Relaxed structures from a DFT study of Ga on Si's site at the C core of the Frank partial of vacancy type in SiC (P63mc)

They can include metastable forms and reference structures, such as a clean host or a free molecule. Learned potentials proposed many of the starting structures, and made any amorphous part.

The defect in the dipole's cell (C360GaSi359, charge -1), relaxed in r2SCAN:
720
Lattice="15.9459 -19.0004 0.0069 16.0182 19.0004 0.1043 0 0 12.3107" pbc="T T T"
Si 19.472 -8.433 0.049
C 21.251 -8.993 0.052
C 14.195 -6.488 0.05
C 19.479 -6.545 0.072
Si 15.979 -5.928 0.069
Si 21.234 -5.865 0.075
C 16.029 -4.059 0.105
C 21.252 -3.998 0.095
C 10.708 -3.715 0.068
Si 17.791 -3.436 0.111
Si 12.543 -3.33 0.104
C 8.992 2.999 0.104
Si 10.729 3.759 0.148
Si 21.249 3.99 0.147
C 10.7 5.624 0.114
Si 7.124 5.754 0.065
C 16.013 5.931 0.123
C 21.277 5.851 0.106
Si 12.459 6.38 0.118
Si 17.771 6.57 0.115
C 7.127 7.664 0.064
C 12.471 8.26 0.096
C 17.769 8.463 0.091
Si 10.661 8.683 0.086
Si 15.992 9.078 0.091
C 10.663 10.567 0.065
C 17.872 -1.564 0.151
C 12.678 -1.511 0.186
Si 16.128 -0.934 0.161
Si 21.357 -0.913 0.151
Si 10.955 -0.834 0.231
C 16.128 0.931 0.193
Si 14.387 1.549 0.206
Si 19.539 1.551 0.223
C 14.296 3.411 0.161
C 19.494 3.422 0.156
Si 16.031 4.055 0.153
C 11.108 0.927 0.279
C 21.277 0.916 0.305
Ga 9.151 1.066 0.432
Si 6.392 0.212 1.234
C 4.496 -0.363 1.347
C 25.258 0.461 1.345
C 7.994 -3.326 1.411
C 2.625 -2.904 1.444
Si 4.457 -2.308 1.419
Si 0.791 0.322 1.424
C 16.784 -16.754 1.469
C 18.62 -14.201 1.52
C 13.234 -14.038 1.5
Si 15.034 -13.489 1.512
Si 20.413 -13.52 1.548
C 15.043 -11.57 1.542
C 9.731 -11.099 1.518
Si 13.287 -10.822 1.536
C 7.944 -8.389 1.502
Si 11.513 -8.147 1.539
C 6.162 -5.679 1.477
Si 7.969 -5.224 1.463
Si 24.227 -1.103 1.539
C 30.891 -0.306 1.536
Si 27.185 0.531 1.478
C 6.36 2.287 1.482
Si 2.671 2.874 1.469
C 20.402 -11.586 1.574
Si 18.61 -10.997 1.562
C 18.597 -9.096 1.581
C 13.266 -8.931 1.555
C 23.924 -8.743 1.601
Si 16.829 -8.456 1.577
Si 22.117 -8.304 1.596
C 16.843 -6.567 1.604
C 22.116 -6.435 1.61
C 11.519 -6.268 1.557
Si 18.608 -5.935 1.614
Si 13.337 -5.829 1.592
Si 23.864 -5.71 1.601
C 18.645 -4.063 1.643
C 13.396 -3.983 1.639
C 23.843 -3.89 1.598
Si 15.177 -3.415 1.65
Si 20.394 -3.404 1.642
Si 9.817 -3.011 1.61
Si 25.496 -2.976 1.592
C 29.108 -2.933 1.566
C 27.366 2.521 1.561
Si 29.189 3.026 1.574
Si 8.054 3.333 1.62
Si 23.878 3.8 1.577
C 8.025 5.248 1.629
C 23.934 5.646 1.588
Si 25.755 6.004 1.601
Si 9.779 6.103 1.645
Si 20.415 6.508 1.643
C 9.797 7.989 1.629
Si 7.982 8.377 1.607
C 15.125 8.424 1.634
C 20.418 8.39 1.621
Si 23.995 8.724 1.608
Si 13.33 8.942 1.631
Si 18.655 9.076 1.625
C 13.32 10.843 1.608
C 18.641 10.974 1.606
Si 11.511 11.299 1.602
Si 22.201 11.415 1.602
Si 16.857 11.633 1.604
C 11.495 13.215 1.589
C 16.839 13.555 1.583
Si 13.216 14.088 1.58
Si 18.637 14.173 1.576
Si 14.971 16.755 1.554
C 15.273 -1.552 1.698
C 20.49 -1.543 1.684
Si 13.539 -0.909 1.719
Si 18.729 -0.936 1.694
Si 16.958 1.562 1.732
C 11.682 3.331 1.703
C 16.898 3.439 1.696
C 22.094 3.359 1.69
Si 13.408 3.99 1.695
Si 18.641 4.055 1.691
C 13.375 5.845 1.662
C 18.643 5.931 1.658
Si 15.126 6.536 1.658
C 9.931 -1.19 1.809
C 13.581 0.931 1.764
C 18.698 0.928 1.752
Si 11.83 1.51 1.789
Si 22.167 1.514 1.882
C 8.722 -0.127 2.126
C 7.257 -0.602 2.653
Si 24.478 1.275 2.831
Si 7.167 -2.528 2.909
Si 3.572 0.3 2.915
C 14.041 -16.692 3.004
Si 15.876 -16.099 3.013
C 15.915 -14.173 3.046
Si 12.383 -13.297 3.043
Si 8.846 -7.849 3.041
C 8.831 -5.954 3.021
Si 5.307 -4.954 3.008
C 5.334 -3.02 2.97
C 1.717 -0.326 2.954
C 28.058 -0.269 3.039
C 3.59 2.234 3
Si 5.416 2.904 3.024
Si 17.716 -13.558 3.062
C 17.718 -11.637 3.093
C 12.384 -11.384 3.07
Si 15.944 -10.97 3.087
Si 21.264 -10.882 3.123
Si 10.638 -10.569 3.06
C 15.935 -9.074 3.109
C 21.25 -8.992 3.13
C 10.6 -8.679 3.071
Si 14.178 -8.365 3.101
Si 19.472 -8.433 3.126
Si 24.798 -8.04 3.141
C 14.195 -6.489 3.128
C 19.479 -6.545 3.15
C 24.799 -6.168 3.139
Si 15.98 -5.928 3.146
Si 10.66 -5.572 3.096
Si 26.521 -5.268 3.134
C 10.707 -3.715 3.148
Si 22.99 -3.316 3.136
C 26.492 -3.337 3.128
Si 28.157 -2.334 3.1
C 23.155 -1.42 3.11
Si 29.961 0.355 3.072
C 24.699 3.093 3.094
Si 26.545 3.325 3.111
C 5.385 4.873 3.082
C 26.602 5.247 3.135
Si 7.117 5.757 3.149
Si 23.075 6.33 3.139
C 7.124 7.666 3.147
C 23.077 8.203 3.146
C 10.663 10.566 3.143
C 21.303 10.845 3.144
C 15.974 10.981 3.147
Si 14.174 11.552 3.142
Si 19.536 11.584 3.141
C 14.146 13.494 3.123
C 19.523 13.501 3.12
Si 15.928 14.188 3.118
C 15.9 16.116 3.096
Si 17.727 16.749 3.084
Si 21.234 -5.865 3.153
C 16.029 -4.058 3.182
C 21.252 -3.998 3.173
Si 17.792 -3.436 3.188
Si 12.544 -3.332 3.181
C 17.872 -1.564 3.228
Si 16.129 -0.933 3.237
Si 21.357 -0.913 3.229
C 8.992 2.871 3.194
C 14.298 3.412 3.24
C 19.495 3.422 3.234
Si 10.735 3.744 3.226
Si 21.249 3.99 3.225
Si 16.032 4.056 3.231
C 10.69 5.609 3.193
C 16.013 5.931 3.201
C 21.277 5.851 3.184
Si 12.457 6.374 3.195
Si 17.771 6.571 3.193
C 12.469 8.255 3.174
C 17.769 8.463 3.169
Si 10.66 8.682 3.164
Si 21.322 8.956 3.156
Si 15.992 9.078 3.168
C 12.683 -1.508 3.263
Si 10.965 -0.865 3.302
C 16.132 0.932 3.274
Si 14.393 1.551 3.286
Si 19.54 1.551 3.301
C 11.042 0.923 3.361
C 21.277 0.916 3.382
Si 9.218 1.021 3.471
Si 6.355 0.207 4.305
C 4.487 -0.365 4.426
C 25.258 0.461 4.422
C 16.783 -16.754 4.546
Si 7.969 -5.226 4.543
C 7.995 -3.325 4.49
C 2.623 -2.905 4.523
Si 4.453 -2.312 4.497
Si 0.79 0.322 4.502
Si 2.67 2.874 4.545
C 18.619 -14.202 4.598
C 13.234 -14.038 4.577
Si 15.034 -13.489 4.59
Si 20.409 -13.52 4.625
C 15.042 -11.571 4.62
C 9.731 -11.099 4.595
Si 18.608 -10.997 4.64
Si 13.287 -10.822 4.613
C 13.266 -8.931 4.632
C 7.945 -8.389 4.58
Si 11.514 -8.147 4.617
C 11.519 -6.268 4.635
C 6.162 -5.678 4.555
C 29.108 -2.933 4.644
Si 24.227 -1.103 4.617
C 30.891 -0.307 4.614
Si 27.185 0.531 4.555
C 6.351 2.28 4.557
C 27.366 2.521 4.639
Si 14.971 16.754 4.632
C 20.401 -11.587 4.652
C 18.597 -9.096 4.659
C 23.925 -8.743 4.679
Si 16.829 -8.456 4.655
Si 22.118 -8.305 4.674
C 16.843 -6.567 4.681
C 22.117 -6.436 4.688
Si 18.608 -5.936 4.692
Si 13.338 -5.83 4.669
Si 23.865 -5.71 4.678
C 18.645 -4.063 4.72
C 13.397 -3.982 4.715
C 23.843 -3.89 4.675
Si 15.179 -3.416 4.727
Si 20.395 -3.404 4.72
Si 9.814 -3.008 4.686
Si 25.496 -2.976 4.67
Si 29.189 3.026 4.652
Si 8.043 3.306 4.706
Si 23.879 3.8 4.654
C 8.03 5.222 4.697
C 23.934 5.646 4.666
C 13.373 5.842 4.74
C 18.643 5.932 4.736
Si 25.755 6.004 4.678
Si 9.778 6.097 4.723
Si 15.125 6.535 4.735
Si 20.416 6.508 4.721
C 9.797 7.984 4.706
Si 7.982 8.377 4.685
C 15.124 8.423 4.712
C 20.418 8.39 4.699
Si 23.995 8.724 4.686
Si 13.329 8.94 4.708
Si 18.655 9.076 4.703
C 13.319 10.842 4.685
C 18.641 10.974 4.685
Si 11.511 11.299 4.679
Si 22.201 11.415 4.68
Si 16.857 11.632 4.682
C 11.495 13.215 4.667
C 16.839 13.554 4.661
Si 13.216 14.088 4.658
Si 18.636 14.172 4.654
C 15.275 -1.552 4.774
C 20.49 -1.543 4.761
Si 13.544 -0.913 4.797
Si 18.73 -0.936 4.771
C 13.568 0.928 4.832
C 18.699 0.928 4.83
Si 16.96 1.562 4.81
C 11.681 3.324 4.781
C 16.899 3.439 4.774
C 22.094 3.359 4.768
Si 13.41 3.989 4.773
Si 18.642 4.055 4.769
C 9.942 -1.176 4.881
Si 11.824 1.507 4.876
Si 22.168 1.514 4.96
C 8.757 -0.066 5.14
C 7.274 -0.562 5.705
Si 24.478 1.275 5.908
C 5.343 -3.007 6.048
Si 7.18 -2.511 5.984
C 1.715 -0.326 6.032
Si 3.567 0.301 5.995
C 14.041 -16.692 6.081
Si 15.876 -16.099 6.091
C 15.914 -14.173 6.124
Si 17.715 -13.558 6.14
Si 12.383 -13.297 6.121
C 12.384 -11.385 6.148
Si 10.638 -10.569 6.138
C 10.6 -8.68 6.148
Si 8.847 -7.849 6.119
C 8.832 -5.953 6.098
Si 5.312 -4.948 6.086
C 28.058 -0.269 6.117
Si 29.961 0.355 6.15
C 3.588 2.234 6.077
Si 5.41 2.903 6.104
C 17.717 -11.637 6.171
Si 15.943 -10.97 6.164
Si 21.265 -10.885 6.199
C 15.935 -9.074 6.186
C 21.252 -8.995 6.207
Si 14.178 -8.365 6.178
Si 19.473 -8.434 6.204
Si 24.799 -8.039 6.218
C 14.196 -6.488 6.205
C 19.48 -6.545 6.227
C 24.8 -6.167 6.216
Si 15.98 -5.928 6.223
Si 21.234 -5.865 6.23
Si 10.66 -5.57 6.172
Si 26.521 -5.268 6.212
C 10.708 -3.708 6.221
Si 22.99 -3.316 6.214
C 26.492 -3.337 6.206
Si 28.157 -2.333 6.178
C 23.155 -1.42 6.188
C 24.699 3.093 6.171
Si 26.545 3.325 6.188
C 5.384 4.871 6.157
C 26.602 5.247 6.213
Si 7.121 5.746 6.222
Si 23.075 6.33 6.216
C 7.127 7.657 6.22
C 23.077 8.203 6.223
C 17.769 8.463 6.247
Si 10.659 8.681 6.242
Si 21.322 8.956 6.234
Si 15.991 9.077 6.246
C 10.663 10.565 6.22
C 21.303 10.845 6.222
C 15.974 10.981 6.225
Si 14.174 11.552 6.22
Si 19.538 11.586 6.219
C 14.146 13.494 6.2
C 19.526 13.505 6.198
Si 15.927 14.188 6.196
C 15.9 16.117 6.174
Si 17.726 16.749 6.163
C 16.03 -4.058 6.26
C 21.252 -3.998 6.25
Si 17.792 -3.436 6.265
Si 12.546 -3.333 6.258
C 17.872 -1.563 6.305
C 12.689 -1.509 6.34
Si 16.13 -0.934 6.315
Si 21.358 -0.914 6.307
C 16.126 0.931 6.348
C 8.99 2.868 6.276
C 14.296 3.411 6.317
C 19.495 3.422 6.312
Si 10.735 3.744 6.309
Si 21.25 3.99 6.302
Si 16.032 4.056 6.308
C 10.69 5.606 6.271
C 16.012 5.93 6.279
C 21.278 5.851 6.262
Si 12.458 6.373 6.274
Si 17.771 6.571 6.271
C 12.468 8.254 6.252
Si 10.976 -0.866 6.387
C 11.045 0.922 6.446
Si 14.386 1.55 6.362
Si 19.542 1.551 6.378
C 21.279 0.916 6.46
Si 9.224 1.026 6.56
Si 6.359 0.225 7.377
C 4.49 -0.36 7.502
C 25.258 0.461 7.5
C 16.783 -16.754 7.624
C 6.164 -5.676 7.633
Si 7.971 -5.223 7.619
C 7.999 -3.321 7.565
C 2.626 -2.903 7.6
Si 4.457 -2.306 7.575
Si 0.79 0.323 7.58
Si 27.185 0.531 7.633
C 6.351 2.284 7.635
Si 2.669 2.875 7.625
C 18.618 -14.201 7.675
C 13.234 -14.038 7.655
Si 15.034 -13.489 7.668
Si 20.409 -13.52 7.703
C 15.042 -11.571 7.698
C 20.401 -11.587 7.729
C 9.731 -11.099 7.673
Si 18.608 -10.997 7.717
Si 13.287 -10.822 7.691
C 18.597 -9.096 7.736
C 13.266 -8.931 7.71
Si 16.829 -8.456 7.732
C 7.945 -8.389 7.657
Si 11.514 -8.147 7.693
C 11.52 -6.268 7.711
Si 13.338 -5.83 7.746
Si 25.496 -2.976 7.747
C 29.108 -2.933 7.721
Si 24.227 -1.103 7.694
C 30.891 -0.306 7.692
C 27.366 2.521 7.717
Si 29.189 3.026 7.73
Si 23.879 3.8 7.732
C 23.934 5.646 7.743
C 11.495 13.215 7.744
C 16.84 13.555 7.738
Si 13.216 14.088 7.736
Si 18.638 14.174 7.732
Si 14.971 16.755 7.71
C 23.925 -8.743 7.755
Si 22.118 -8.304 7.751
C 16.843 -6.567 7.759
C 22.117 -6.435 7.766
Si 18.608 -5.936 7.769
Si 23.865 -5.71 7.756
C 18.645 -4.063 7.798
C 13.398 -3.983 7.792
C 23.843 -3.889 7.753
Si 15.18 -3.416 7.805
Si 20.395 -3.404 7.798
Si 9.818 -3.008 7.765
C 20.49 -1.543 7.839
Si 18.73 -0.936 7.849
Si 8.044 3.306 7.793
C 22.094 3.359 7.846
Si 18.642 4.055 7.846
C 8.03 5.222 7.773
C 13.373 5.842 7.817
C 18.643 5.932 7.813
Si 25.755 6.004 7.756
Si 9.778 6.097 7.802
Si 15.125 6.535 7.813
Si 20.416 6.508 7.798
C 9.797 7.984 7.783
Si 7.982 8.377 7.759
C 15.124 8.423 7.79
C 20.418 8.39 7.777
Si 23.995 8.724 7.764
Si 13.329 8.94 7.786
Si 18.656 9.077 7.781
C 13.319 10.842 7.763
C 18.641 10.976 7.762
Si 11.511 11.299 7.757
Si 22.202 11.416 7.758
Si 16.858 11.633 7.759
C 15.277 -1.552 7.852
Si 13.546 -0.913 7.879
C 13.568 0.928 7.91
C 18.699 0.928 7.906
Si 16.96 1.562 7.885
C 11.682 3.323 7.859
C 16.899 3.439 7.85
Si 13.41 3.988 7.851
C 9.95 -1.178 7.955
Si 11.823 1.506 7.966
Si 22.168 1.514 8.038
C 8.763 -0.065 8.196
C 7.281 -0.565 8.761
Si 24.478 1.276 8.986
C 5.345 -3.005 9.124
Si 7.183 -2.509 9.06
C 1.717 -0.325 9.109
Si 3.57 0.304 9.076
C 14.041 -16.692 9.159
Si 15.876 -16.099 9.169
C 15.915 -14.173 9.202
Si 17.716 -13.558 9.218
Si 12.383 -13.297 9.199
C 17.718 -11.637 9.249
C 12.384 -11.384 9.225
Si 15.944 -10.97 9.242
Si 10.638 -10.569 9.215
C 10.601 -8.679 9.226
Si 8.847 -7.849 9.196
C 8.833 -5.954 9.174
Si 10.662 -5.572 9.249
Si 5.313 -4.946 9.164
C 28.058 -0.269 9.195
Si 29.961 0.356 9.228
C 3.589 2.236 9.156
Si 5.414 2.904 9.187
C 24.699 3.093 9.249
C 5.385 4.874 9.234
Si 17.728 16.751 9.241
Si 21.264 -10.882 9.276
C 15.935 -9.074 9.264
C 21.25 -8.992 9.285
Si 14.178 -8.365 9.256
Si 19.472 -8.433 9.282
Si 24.798 -8.039 9.296
C 14.195 -6.488 9.283
C 19.479 -6.545 9.305
C 24.799 -6.168 9.294
Si 15.98 -5.928 9.301
Si 21.234 -5.865 9.308
Si 26.521 -5.268 9.29
C 16.029 -4.058 9.338
C 21.252 -3.998 9.328
C 10.711 -3.715 9.296
Si 17.792 -3.436 9.343
Si 12.547 -3.334 9.336
Si 22.989 -3.316 9.292
C 26.492 -3.337 9.283
Si 28.157 -2.333 9.255
C 23.154 -1.419 9.266
Si 26.545 3.325 9.266
C 26.603 5.247 9.29
C 10.69 5.607 9.347
Si 7.117 5.759 9.294
C 21.277 5.851 9.339
Si 23.075 6.33 9.294
Si 17.771 6.571 9.348
C 7.124 7.667 9.291
C 23.077 8.203 9.301
C 12.469 8.255 9.329
C 17.769 8.463 9.324
Si 10.66 8.683 9.319
Si 21.322 8.957 9.311
Si 15.992 9.078 9.324
C 10.663 10.566 9.297
C 21.304 10.846 9.299
C 15.974 10.982 9.302
Si 14.174 11.553 9.297
Si 19.538 11.587 9.297
C 14.146 13.495 9.278
C 19.528 13.506 9.275
Si 15.928 14.188 9.273
C 15.901 16.117 9.251
C 17.872 -1.564 9.383
C 12.691 -1.511 9.418
Si 16.129 -0.934 9.395
Si 21.357 -0.913 9.384
C 16.132 0.931 9.423
Si 14.394 1.55 9.438
C 8.989 2.862 9.356
C 14.299 3.412 9.393
C 19.495 3.422 9.389
Si 10.734 3.741 9.389
Si 21.249 3.99 9.38
Si 16.033 4.056 9.385
C 16.013 5.931 9.356
Si 12.457 6.373 9.352
Si 10.978 -0.867 9.47
C 11.039 0.921 9.528
C 21.277 0.916 9.538
Si 19.54 1.551 9.456
Si 9.208 1.006 9.654
Si 6.375 0.216 10.456
C 8.001 -3.327 10.639
C 4.493 -0.358 10.58
C 25.258 0.461 10.578
C 16.784 -16.754 10.702
C 13.234 -14.038 10.733
Si 15.034 -13.489 10.745
C 7.945 -8.389 10.734
C 6.164 -5.677 10.71
Si 7.971 -5.225 10.695
C 2.627 -2.902 10.677
Si 4.46 -2.304 10.654
Si 0.792 0.323 10.658
Si 27.185 0.531 10.711
C 6.359 2.287 10.715
Si 2.671 2.875 10.704
C 18.62 -14.201 10.753
Si 20.412 -13.52 10.782
C 15.043 -11.57 10.775
C 20.402 -11.586 10.807
C 9.731 -11.099 10.751
Si 18.61 -10.997 10.795
Si 13.287 -10.822 10.769
C 18.597 -9.096 10.814
C 13.266 -8.931 10.787
C 23.924 -8.742 10.833
Si 16.829 -8.456 10.81
Si 22.117 -8.304 10.829
Si 11.514 -8.147 10.771
C 16.843 -6.567 10.837
C 22.116 -6.435 10.844
C 11.519 -6.268 10.789
Si 18.608 -5.935 10.847
Si 13.337 -5.83 10.825
Si 23.864 -5.71 10.834
C 23.843 -3.89 10.831
Si 9.823 -3.013 10.84
Si 25.496 -2.976 10.825
C 29.108 -2.933 10.799
Si 24.227 -1.103 10.772
C 30.891 -0.306 10.769
C 27.366 2.521 10.795
Si 29.189 3.026 10.807
Si 23.878 3.8 10.81
C 8.025 5.25 10.836
C 23.934 5.646 10.821
Si 25.755 6.004 10.834
Si 7.982 8.377 10.836
Si 23.995 8.724 10.841
C 13.32 10.843 10.84
C 18.641 10.975 10.839
Si 11.511 11.299 10.834
Si 22.202 11.416 10.835
Si 16.858 11.634 10.837
C 11.495 13.215 10.822
C 16.84 13.556 10.816
Si 13.216 14.088 10.813
Si 18.639 14.174 10.81
Si 14.971 16.755 10.787
C 18.645 -4.063 10.876
C 13.396 -3.983 10.871
Si 15.178 -3.415 10.883
Si 20.394 -3.404 10.875
C 15.275 -1.553 10.931
C 20.49 -1.543 10.917
Si 18.729 -0.936 10.927
Si 8.052 3.338 10.868
C 11.686 3.329 10.933
C 16.898 3.439 10.928
C 22.094 3.359 10.923
Si 13.41 3.99 10.927
Si 18.642 4.055 10.924
C 13.376 5.845 10.895
C 18.643 5.931 10.891
Si 9.779 6.104 10.878
Si 15.126 6.536 10.891
Si 20.416 6.508 10.876
C 9.798 7.99 10.859
C 15.125 8.424 10.867
C 20.418 8.39 10.854
Si 13.33 8.942 10.863
Si 18.655 9.077 10.858
C 9.946 -1.19 11.023
Si 13.542 -0.911 10.961
C 13.582 0.93 10.978
C 18.698 0.928 10.984
Si 11.835 1.509 11.044
Si 16.958 1.562 10.964
Si 22.167 1.514 11.115
C 8.742 -0.114 11.22
C 7.292 -0.592 11.83
Si 7.181 -2.517 12.131
Si 24.478 1.275 12.064
C 14.041 -16.692 12.237
Si 15.877 -16.099 12.246
Si 5.312 -4.948 12.242
C 5.343 -3.01 12.203
C 1.718 -0.326 12.187
Si 3.575 0.302 12.153
C 3.591 2.235 12.233
C 15.915 -14.173 12.28
Si 17.717 -13.558 12.295
Si 12.383 -13.297 12.276
C 17.718 -11.637 12.326
C 12.384 -11.384 12.303
Si 15.944 -10.97 12.32
Si 10.638 -10.568 12.293
C 15.935 -9.074 12.342
C 10.6 -8.679 12.304
Si 14.178 -8.365 12.334
Si 8.846 -7.849 12.274
C 8.831 -5.954 12.253
Si 10.66 -5.571 12.328
Si 28.157 -2.333 12.333
C 23.154 -1.419 12.344
C 28.058 -0.269 12.272
Si 29.961 0.356 12.305
Si 5.419 2.901 12.262
C 24.699 3.093 12.327
Si 26.545 3.325 12.344
C 5.389 4.872 12.314
C 15.901 16.117 12.329
Si 17.728 16.751 12.318
Si 21.266 -10.883 12.355
Si 24.798 -8.04 12.374
C 24.799 -6.167 12.371
Si 26.52 -5.268 12.367
Si 22.989 -3.316 12.369
C 26.492 -3.337 12.361
C 26.602 5.247 12.368
Si 23.075 6.33 12.372
C 23.077 8.203 12.379
Si 21.322 8.956 12.389
C 21.303 10.845 12.376
C 15.974 10.982 12.38
Si 14.174 11.553 12.375
Si 19.538 11.586 12.374
C 14.146 13.495 12.355
C 19.526 13.504 12.353
Si 15.928 14.188 12.351
